Computed values

Compound	Case	Functional	Remark	Result
amorphous gallium zinc oxide with an atomic Ga:Zn ratio of 1:1	Zn atom (bonded to 4 O at 1.85 to 2.03 Å), defect-free, quenched sample 3	r²SCAN	such values missed their lab check; a learned potential made the glass	⁶⁷Zn C_Q -25.1 MHz; electric field gradient asymmetry parameter 0.76
the reaction Si2Cl6* → SiCl2SiCl3* + Cl* on Co/Si-terminated CoSi2(110)	-	rev-vdW-DF2	this method missed its lab check; DFT didn't follow the whole path	activation barrier relative to the adsorbed reactant 0.36 eV; Ea,app (from the gas-phase reactant) -0.22 eV